Computed values

## Al–N bond cleavage in Al(OH)2(H2O)-NHAl(OH)2(H2O) (AlN cluster model) by acetic acid in aqueous solution, microsolvated by 3 extra waters, 1 mol/L etchant, metal binds the entering ligand first
r2SCAN-D4/SMD//B3LYP-D4 results
remark: this method missed its lab check; includes the metal's uptake of water; the metal may hold too few waters; forms with a further bridge, which can be much lower, were left out
ΔG(separated reactants → reactant complex) at 25 °C: -14.6 kJ mol⁻¹
G(TS1) − G(separated reactants) for Al–O formation at 25 °C: 3.7 kJ mol⁻¹
ΔG of the intermediate vs. separated reactants (bond intact, new ligand other than H2O on the metal, 25 °C): -26.2 kJ mol⁻¹
ΔG_TS2 (Al-N breaking + H transfer, T = 25 °C, relative to the free reactants): 21.3 kJ mol⁻¹
relative Gibbs energy of the post-reaction complex (25 °C, separated reactants as zero): -51.4 kJ mol⁻¹

## cleavage of the Ge-H bond in GeH(GeH3)2-H (Ge cluster model) by aqueous HF2⁻, adduct-free direct pathway, 1 M etchant, 3 added explicit waters
LC-ωPBE-D3(BJ)/SMD//B3LYP-D4 results
remark: this method missed its lab check
ΔG(separated reactants → reactant complex) at 25 °C: 27.7 kJ mol⁻¹
free energy barrier measured from the isolated reactants at 25 °C for forming Ge–F and breaking Ge–H with H transfer: 140.8 kJ mol⁻¹
relative Gibbs energy of the post-reaction complex (25 °C, separated reactants as zero): 29.9 kJ mol⁻¹

## the aqueous cleavage of the Al-N bond of [Al(OH)3-NH2]⁻ (a cluster model of AlN in an alkali) by water, 3 further explicit waters, in pure water, hydrolysis
LC-ωPBE-D3(BJ)/SMD//B3LYP-D4 results
remark: this method missed its lab check; includes the metal's uptake of water; the metal may hold too few waters
ΔG(separated reactants → reactant complex) at 25 °C: -51.3 kJ mol⁻¹
transition-state Gibbs energy with respect to the separated reactants (Al–N scission, 25 °C): -43.4 kJ mol⁻¹
relative Gibbs energy of the post-reaction complex (25 °C, separated reactants as zero): -64.1 kJ mol⁻¹

## the aqueous cleavage of the Si-O bond of Si(OH)F2-OSi(OH)3 (a cluster model of SiO2) by OH⁻, 3 further explicit waters, etchant at 1 mol/L, associative path
LC-ωPBE-D3(BJ)/SMD//B3LYP-D4 results
remark: this method missed its lab check
ΔG(separated reactants → reactant complex) at 25 °C: -44.2 kJ mol⁻¹
Gibbs free energy difference ΔG at 25 °C of transition state 1 (Si-O formation accompanied by H transfer) with respect to the sum of the isolated reactants: -5.4 kJ mol⁻¹
ΔG(INT) vs. separated reactants (adduct, 25 °C): -62.3 kJ mol⁻¹
ΔG_TS2 relative to the free reactants (Si-O breaking, T = 25 °C): -3.0 kJ mol⁻¹
relative Gibbs energy of the post-reaction complex (25 °C, separated reactants as zero): -54.0 kJ mol⁻¹

## Ti–N bond cleavage in Ti(OH)3-NH2 (a cluster model of an oxidized titanium nitride surface) by HF2⁻ in aqueous solution, microsolvated by 3 extra waters, 1 mol/L etchant, metal binds the entering ligand first
ωB97M-V/C-PCM//B3LYP-D4 results
remark: this method missed its lab check; includes the metal's uptake of water; the metal may hold too few waters
ΔG(separated reactants → reactant complex) at 25 °C: 5.7 kJ mol⁻¹
G(TS1) − G(separated reactants) for Ti–F formation at 25 °C: 2.7 kJ mol⁻¹
G(first intermediate) − G(separated reactants) at 25 °C (intermediate with the bond intact and a new non-water group on the metal): -36.5 kJ mol⁻¹
free energy of the second transition state (formation of the Ti–F bond) relative to the isolated reactants at 25 °C: -19.3 kJ mol⁻¹
ΔG(IM2) relative to isolated reactants (bond unbroken, new metal-bound group other than H₂O, T = 25 °C): -68.8 kJ mol⁻¹
G(TS3, Ti-N breaking) − ΣG(isolated reactants) at 25 °C: -52.7 kJ mol⁻¹

## Zn-O bond cleavage in Zn(OH)(H2O)2-OIn(OH)2(H2O) (a cluster model for In, Ga, Zn or Sn oxides such as IGZO or ITO) by aqueous H3PO4, microsolvated by 3 extra waters, 1 mol/L etchant, metal binds the entering ligand first
PBE0-D3(BJ)/SMD//B3LYP-D4 results
remark: this method missed its lab check; includes the metal's uptake of water; the metal may hold too few waters; forms with a further bridge, which can be much lower, were left out
ΔG(separated reactants → reactant complex) at 25 °C: -54.7 kJ mol⁻¹
G(TS1) − G(separated reactants) for Zn–O formation at 25 °C: -40.3 kJ mol⁻¹
ΔG of the intermediate vs. separated reactants (bond intact, new ligand other than H2O on the metal, 25 °C): -77.2 kJ mol⁻¹
ΔG_TS2 relative to the free reactants (Zn-O breaking, T = 25 °C): -53.4 kJ mol⁻¹
relative Gibbs energy of the post-reaction complex (25 °C, separated reactants as zero): -62.0 kJ mol⁻¹

## Si–Si bond breaking by F⁻ attack on SiH2(OH)-SiH(SiH3)2 in water (cluster model for Si), associative pathway, 3 additional explicit waters, etchant concentration 1 mol/L
r2SCAN-D4/SMD//B3LYP-D4 results
remark: this method missed its lab check
ΔG(separated reactants → reactant complex) at 25 °C: 14.9 kJ mol⁻¹
G(TS1) − G(separated reactants) for Si–F formation at 25 °C: 34.9 kJ mol⁻¹
ΔG for forming the first intermediate, an adduct, from the separate reactants at 25 °C: 30.0 kJ mol⁻¹
Gibbs free energy of the second intermediate (bond cleaved, new group on the central atom) relative to the separated reactants at 25 °C: 17.3 kJ mol⁻¹
G(TS3, H transfer) − G(isolated reactants) at 25 °C: 18.4 kJ mol⁻¹
relative Gibbs energy of the post-reaction complex (25 °C, separated reactants as zero): -56.2 kJ mol⁻¹

## F⁻-induced scission of the Ge-H bond of Ge(GeH3)2F-H (a Ge model cluster) in water, associative pathway, 3 additional explicit waters, etchant concentration 1 mol/L
LC-ωPBE-D3(BJ)/SMD//B3LYP-D4 results
remark: this method missed its lab check
ΔG(separated reactants → reactant complex) at 25 °C: 34.7 kJ mol⁻¹
ΔG(INT) vs. separated reactants (adduct, 25 °C): 27.9 kJ mol⁻¹
Gibbs free energy ΔG at 25 °C of the second transition state, in which the Ge–H bond breaks and hydrogen is transferred, referenced to infinitely separated reactants: 167.6 kJ mol⁻¹

## rupture of the silicon–carbon bond of the low-k organosilicate model compound SiF3-CH3 by the F⁻ anion in an aqueous medium, 1 further explicit water, etchant at 1 mol/L, associative path
ωB97M-V/C-PCM//B3LYP-D4 results
remark: this method missed its lab check; with so few waters the separated reactants lie too high, so the etchant seems too reactive
ΔG(separated reactants → reactant complex) at 25 °C: 31.4 kJ mol⁻¹
ΔG for forming the first intermediate, an adduct, from the separate reactants at 25 °C: -48.1 kJ mol⁻¹
free energy of intermediate 2 (an adduct) with respect to the isolated reactants at 25 °C: -14.9 kJ mol⁻¹
Gibbs energy of the third transition state relative to the separated reactants (Si-C breaks and H transfer, 25 °C): 81.2 kJ/mol
relative Gibbs energy of the post-reaction complex (25 °C, separated reactants as zero): -150.4 kJ mol⁻¹

## water-induced Al–Sb bond scission in aqueous Al(OH)2(H2O)-SbH2 (a molecular model of AlSb), hydrolysis in pure water, 3 additional explicit water molecules
PBE0-D3(BJ)/SMD//B3LYP-D4 results
remark: this method missed its lab check; includes the metal's uptake of water; the metal may hold too few waters
ΔG(separated reactants → reactant complex) at 25 °C: -20.1 kJ mol⁻¹
Gibbs energy of the first transition state relative to the separated reactants (Al-Sb breaks, 25 °C): 7.0 kJ/mol
Gibbs energy of the intermediate relative to the separated reactants (with the bond broken and no new group other than water on the metal, 25 °C): -4.8 kJ/mol
Gibbs free energy of the second transition state (H transfer) relative to the separated reactants at 25 °C: -1.2 kJ mol⁻¹
relative Gibbs energy of the post-reaction complex (25 °C, separated reactants as zero): -70.5 kJ mol⁻¹

## aqueous cleavage of the Ge-Si bond of GeH-Si at a corner of a ten-atom cage cut from silicon and capped with H, as on a (111) face, with Si elsewhere (a cluster model of SiGe) by water, 3 additional explicit water molecules, pure water, direct pathway without an adduct
ωB97M-V/SMD//B3LYP-D4 results
remark: this method missed its lab check
ΔG(separated reactants → reactant complex) at 25 °C: 20.2 kJ mol⁻¹
relative Gibbs free energy of TS1 (Ge-O bond making, Ge-Si bond breaking, 25 °C, separated reactants = 0): 195.2 kJ mol⁻¹
Gibbs free energy of the intermediate (bond cleaved, new group on the central atom) relative to the separated reactants at 25 °C: 178.7 kJ mol⁻¹
relative Gibbs energy of the post-reaction complex (25 °C, separated reactants as zero): 44.2 kJ mol⁻¹

## aqueous cleavage of the Si-O bond of SiF3-OSi(CH3)3 (a cluster model of a silylated oxide or low-k film) by water (helped by H3PO4), associative pathway, 3 additional explicit waters, etchant concentration 1 mol/L
r2SCAN-D4/SMD//B3LYP-D4 results
remark: this method missed its lab check
ΔG(separated reactants → reactant complex) at 25 °C: 27.5 kJ mol⁻¹
G(TS1) − G(separated reactants) for Si–O formation at 25 °C: 45.4 kJ mol⁻¹
ΔG for forming the first intermediate, an adduct, from the separate reactants at 25 °C: 19.5 kJ mol⁻¹
free energy of intermediate 2 (an adduct) with respect to the isolated reactants at 25 °C: 15.9 kJ mol⁻¹
G(TS3, H transfer) − G(isolated reactants) at 25 °C: 34.6 kJ mol⁻¹
Gibbs free energy of the third intermediate (adduct) relative to the separated reactants at 25 °C: 38.9 kJ mol⁻¹

## Si-Si bond cleavage in SiH(SiH3)2-SiH3 (a cluster model of silicon) by H3PO4 in aqueous solution, adduct-free direct pathway, 1 M etchant, 3 added explicit waters
PBE0-D3(BJ)/SMD//B3LYP-D4 results
remark: this method missed its lab check
ΔG(separated reactants → reactant complex) at 25 °C: 29.1 kJ mol⁻¹
ΔGTS vs. isolated reactants (Si–O formation + Si–Si scission + 2 H transfers, T = 25 °C): 146.9 kJ mol⁻¹
relative Gibbs energy of the post-reaction complex (25 °C, separated reactants as zero): -17.0 kJ mol⁻¹

## the aqueous cleavage of the Ta-O bond of TaO(OH)2-OTaO(OH)2 (a cluster model of Ta2O5) by HF2⁻, 3 further explicit waters, etchant at 1 mol/L, a path on which the metal first binds the new group
r2SCAN-D4/SMD//B3LYP-D4 results
remark: this method missed its lab check; includes the metal's uptake of water; the metal may hold too few waters; forms with a further bridge, which can be much lower, were left out
ΔG(separated reactants → reactant complex) at 25 °C: -51.3 kJ mol⁻¹
Gibbs free energy difference ΔG at 25 °C of transition state 1 (Ta-F formation accompanied by H transfer) with respect to the sum of the isolated reactants: -35.0 kJ mol⁻¹
G(first intermediate) − G(separated reactants) at 25 °C (intermediate with the bond intact and a new non-water group on the metal): -100.5 kJ mol⁻¹
ΔG‡ of TS2 (Ta–F bond making with H transfer, 25 °C) measured from the separated reactants: -83.6 kJ mol⁻¹
ΔG(IM2) relative to isolated reactants (bond unbroken, new metal-bound group other than H₂O, T = 25 °C): -155.3 kJ mol⁻¹
Gibbs free energy of TS3 (2 H transfers) relative to the separated reactants at 25 °C: -107.5 kJ mol⁻¹

## the aqueous cleavage of the Si-O bond of Si(OSiH3)2F-OSiH3 (a cluster model of SiO2) by F⁻, 3 further explicit waters, etchant at 1 mol/L, associative path
LC-ωPBE-D3(BJ)/SMD//B3LYP-D4 results
remark: this method missed its lab check
ΔG(separated reactants → reactant complex) at 25 °C: 27.0 kJ mol⁻¹
G(TS1) − G(separated reactants) for Si–F formation at 25 °C: 42.1 kJ mol⁻¹
ΔG for forming the first intermediate, an adduct, from the separate reactants at 25 °C: 13.0 kJ mol⁻¹
free energy of the second transition state (formation of the Si–O bond) relative to the isolated reactants at 25 °C: 46.9 kJ mol⁻¹
free energy of intermediate 2 (an adduct) with respect to the isolated reactants at 25 °C: 43.9 kJ mol⁻¹
Gibbs free energy of TS3 (3 H transfers) relative to the separated reactants at 25 °C: 81.4 kJ mol⁻¹

## Si–O scission by 2 HF(aq) in the Si(OSiH3)3-OH cluster representing SiO2, explicit solvation by 3 extra waters, 1 molar etchant in preassociated form, associative channel
ωB97M-V/SMD//B3LYP-D4 results
remark: this method missed its lab check
ΔG(separated reactants → reactant complex) at 25 °C: 30.8 kJ mol⁻¹
G(TS1) − G(separated reactants) for Si–F formation at 25 °C: 65.2 kJ mol⁻¹
ΔG for forming the first intermediate, an adduct, from the separate reactants at 25 °C: 52.6 kJ mol⁻¹
TS2 free energy vs. free reactants (2 H transfers, 25 °C): 52.7 kJ mol⁻¹
free energy of intermediate 2 (an adduct) with respect to the isolated reactants at 25 °C: 30.2 kJ mol⁻¹
G(TS3, Si-O breaking) − ΣG(isolated reactants) at 25 °C: 38.9 kJ mol⁻¹

## Si–O bond cleavage in Si(OSiH3)(OH)2-OSiH3 (a cluster model of SiO2) by F⁻ in aqueous solution, associative pathway, 3 additional explicit waters, etchant concentration 1 mol/L
DLPNO-CCSD(T)/CBS//B3LYP-D4 plus ωB97M-V/SMD solvation results
remark: this method missed its lab check
ΔG(separated reactants → reactant complex) at 25 °C: 24.8 kJ mol⁻¹
G(TS1) − G(separated reactants) for Si–F formation at 25 °C: 42.5 kJ mol⁻¹
ΔG(INT) vs. separated reactants (adduct, 25 °C): 30.1 kJ mol⁻¹
ΔG_TS2 relative to the free reactants (Si-O breaking, T = 25 °C): 72.0 kJ mol⁻¹
relative Gibbs energy of the post-reaction complex (25 °C, separated reactants as zero): 39.2 kJ mol⁻¹

## aqueous cleavage of the Si-N bond of SiCl(OH)2-NHSiH3 (a cluster model of nitride with leftover Cl) by HF2⁻, 3 further explicit waters, etchant at 1 mol/L
DLPNO-CCSD(T)/CBS//B3LYP-D4 plus ωB97M-V/SMD solvation results
remark: this method missed its lab check
ΔG(separated reactants → reactant complex) at 25 °C: 9.3 kJ mol⁻¹
relative Gibbs energy of the post-reaction complex (25 °C, separated reactants as zero): -57.1 kJ mol⁻¹

## Sn–O bond cleavage in Sn(OH)3-OSn(OH)3 (a cluster model of SnO2) by F⁻ in aqueous solution, no further explicit waters, etchant at 1 mol/L, a path on which the metal first binds the new group
LC-ωPBE-D3(BJ)/SMD//B3LYP-D4 results
remark: this method missed its lab check; includes the metal's uptake of water; the metal may hold too few waters; with so few waters the separated reactants lie too high, so the etchant seems too reactive; forms with a further bridge, which can be much lower, were left out
ΔG(separated reactants → reactant complex) at 25 °C: -43.7 kJ mol⁻¹
ΔG of the intermediate vs. separated reactants (bond intact, new ligand other than H2O on the metal, 25 °C): -109.4 kJ mol⁻¹
ΔG_TS2 relative to the free reactants (Sn-O breaking, T = 25 °C): 2.3 kJ mol⁻¹
relative Gibbs energy of the post-reaction complex (25 °C, separated reactants as zero): -6.0 kJ mol⁻¹

## Si-Ge bond breaking by HF2⁻(aq) in SiGe modeled as a Si(GeH3)F2-GeH3 cluster, associative pathway, 3 additional explicit waters, etchant concentration 1 mol/L
LC-ωPBE-D3(BJ)/SMD//B3LYP-D4 results
remark: this method missed its lab check
ΔG(separated reactants → reactant complex) at 25 °C: 26.9 kJ mol⁻¹
ΔG for forming the first intermediate, an adduct, from the separate reactants at 25 °C: 9.9 kJ mol⁻¹
ΔG‡ of TS2 (Si–F bond making with H transfer, 25 °C) measured from the separated reactants: 42.7 kJ mol⁻¹
free energy of intermediate 2 (an adduct) with respect to the isolated reactants at 25 °C: 29.2 kJ mol⁻¹
G(TS3, Si-Ge breaking) − ΣG(isolated reactants) at 25 °C: 63.6 kJ mol⁻¹
Gibbs energy at 25 °C of the third reaction intermediate (bond broken, new group bonded to the center) minus that of the separated reactants: 25.2 kJ mol⁻¹

## Ge–Si bond cleavage in Ge(SiH3)(OH)2-SiH3 (a cluster model of SiGe) by F⁻ in aqueous solution, associative pathway, 4 additional explicit waters, etchant concentration 1 mol/L
PBE0-D3(BJ)/SMD//B3LYP-D4 results
remark: this method missed its lab check
ΔG(separated reactants → reactant complex) at 25 °C: 15.1 kJ mol⁻¹
G(TS1) − G(separated reactants) for Ge–F formation at 25 °C: 39.2 kJ mol⁻¹
ΔG for forming the first intermediate, an adduct, from the separate reactants at 25 °C: 32.6 kJ mol⁻¹
ΔG_TS2 relative to the free reactants (Ge-Si breaking, T = 25 °C): 118.3 kJ mol⁻¹
Gibbs free energy of the second intermediate (bond cleaved, new group on the central atom) relative to the separated reactants at 25 °C: 114.0 kJ mol⁻¹
Gibbs free energy of TS3 (2 H transfers) relative to the separated reactants at 25 °C: 127.7 kJ mol⁻¹

## aqueous cleavage of the Al-O bond of [Al(OH)3-OSi(OH)3]⁻ (a cluster model of a silicate of Al) by HF with H3O⁺, 3 additional explicit water molecules, 1 M preassociated etchant, incoming ligand binds to the metal first
ωB97M-V/C-PCM//B3LYP-D4 results
remark: this method missed its lab check; includes the metal's uptake of water; the metal may hold too few waters; forms with a further bridge, which can be much lower, were left out
ΔG(separated reactants → reactant complex) at 25 °C: -64.1 kJ mol⁻¹
G(TS1) − G(separated reactants) for Al–F formation at 25 °C: -29.3 kJ mol⁻¹
G(first intermediate) − G(separated reactants) at 25 °C (intermediate with the bond intact and a new non-water group on the metal): -103.5 kJ mol⁻¹
ΔG(IM2) relative to isolated reactants (bond unbroken, new metal-bound group other than H₂O, T = 25 °C): -72.9 kJ mol⁻¹
G(TS3, Al-O breaking) − ΣG(isolated reactants) at 25 °C: -62.9 kJ mol⁻¹
relative Gibbs energy of the post-reaction complex (25 °C, separated reactants as zero): -83.7 kJ mol⁻¹

## water-induced splitting of the Si–N linkage of Si(NH2)3-NHSiH3 (a molecular model of silicon nitride) in aqueous media, microsolvated by 3 additional waters, in pure water, associative channel
r2SCAN-D4/SMD//B3LYP-D4 results
remark: this method missed its lab check
ΔG(separated reactants → reactant complex) at 25 °C: 6.3 kJ mol⁻¹
G(TS1) − G(separated reactants) for Si–O formation at 25 °C: 64.7 kJ mol⁻¹
ΔG for forming the first intermediate, an adduct, from the separate reactants at 25 °C: -14.1 kJ mol⁻¹
Gibbs free energy of the second transition state (H transfer) relative to the separated reactants at 25 °C: 21.7 kJ mol⁻¹
free energy of intermediate 2 (an adduct) with respect to the isolated reactants at 25 °C: 17.5 kJ mol⁻¹
Gibbs free energy of the third intermediate (adduct) relative to the separated reactants at 25 °C: 4.3 kJ mol⁻¹

## acid hydrolysis of the Si–O bond in the SiO2 cluster model Si(OH)3-OSi(OH)3 by aqueous H3O⁺, 1 further explicit water, etchant at 1 mol/L, associative path
DLPNO-CCSD(T)/CBS//B3LYP-D4 plus ωB97M-V/SMD solvation results
remark: this method missed its lab check; with so few waters the separated reactants lie too high, so the etchant seems too reactive
ΔG(separated reactants → reactant complex) at 25 °C: 21.9 kJ mol⁻¹
ΔG(INT) vs. separated reactants (adduct, 25 °C): 77.6 kJ mol⁻¹
ΔG_TS2 (Si-O breaking + H transfer, T = 25 °C, relative to the free reactants): 87.4 kJ mol⁻¹
relative Gibbs energy of the post-reaction complex (25 °C, separated reactants as zero): 44.8 kJ mol⁻¹